First-principles data

Calculations on Ba3ScHfZrO8F in P4mm with HSE06 yield a calculated minimum direct band gap of 4.66 eV, a density of 6.61 g/cm^3 and an energy above the convex hull of competing phases of 31 meV per atom.
Calculations on Ag₂HgSiSe₄ in Pc, #7 with HSE06 yield a calculated minimum direct band gap of 1.40 eV and a bandgap calculated with spin–orbit coupling (SOC) of 1.34 eV.
Calculations on Bi₂O₂Te in P3̄m1, #164 with HSE06 yield a calculated minimum direct band gap of 1.79 eV, a bandgap calculated with spin–orbit coupling (SOC) of 0.51 eV, a density of 9.19 g/cm^3 and an energy above the convex hull of competing phases of 121 meV per atom.
With HSE06, we obtain for tetragonal CaTiO₃ perovskite a calculated minimum direct band gap of 3.86 eV. Experimentally, CaTiO3 (orthorhombic perovskite, Pnma) has a smallest direct gap of 3.5 eV (Gamma-Gamma, approximate).